Calculated properties

Task: estimate the r2SCAN ΔSCF on r2SCAN+rVV10 geometries result for a C atom (in a molecule with no bond to the surface; bonded to 3 H and C; one of 3 alike) of intact adsorbed NEt3 on amorphous SiO₂ with a surface OH density of 4.1 nm⁻² (at a coverage of 0.69/nm²) (remark: not checked against measurements; one small patch, and a learned potential made the glass; the surface is metastable, as it has a lower form; at best metastable, as a reacted form is lower).
Answer: core-level C 1s binding-energy shift (relative to C bonded to 3 H and C in gaseous NEt3) 0.00 eV, initial-state part of the C 1s shift (relative to C bonded to 3 H and C in gaseous NEt3) 0.61 eV and final-state (screening) part of the C 1s shift (relative to C bonded to 3 H and C in gaseous NEt3) -0.61 eV

Task: estimate the HSE06 result for the sodium interstitial (Naᵢ) in GeSi₃ in P4̄m2, tetragonal (ordered compound, μi set to the pure elements) (remark: a lower state may be missing; not checked against measurements).
Answer: formation energy (EF = Eg/2) 1.44 eV, stable charge state q at midgap EF 1 e and defect formation energy ΔHD,q (q = +1, EF = EV) 0.98 eV

Task: estimate the HSE06 ΔSCF on r2SCAN+rVV10 geometries result for an F atom (bonded to Cl, and to Hf of the surface) of intact adsorbed ClF3 on hydroxylated monoclinic HfO2(-111), with 2.3 terminal OH and 2.3 bridging OH per nm² (coverage 0.76 per nm²) (remark: its lab check passed, but had no case like this; partly dissociated, with a bond stretched by over 18%; at best metastable, as a reacted form is lower; less sure, as electrons probably drifted into a level that the hole pulls down).
Answer: F 1s binding energy (referenced to the vacuum level of the adsorbate-free surface, calibrated to one measured line) 691.06 eV

Q: What does transition-state theory on HSE06-D3(BJ)//r2SCAN+rVV10 with a ωB97M-V cluster correction give for the reaction Si2H6(g) → Si2H5* + H* (dissociative adsorption) at the two atoms of one dimer (bare Si and bare Si) on otherwise chlorine-terminated Si(001) 2x1 surface (surface cell area 2.36 nm²) (remark: r2SCAN+rVV10 missed its lab check on barriers)?
A: The log10 k (s⁻¹) for barrier crossing from the adsorbed state, 800 °C is 10.8 and the log10 k (s⁻¹) for barrier crossing from the adsorbed state, 1000 °C is 11.1.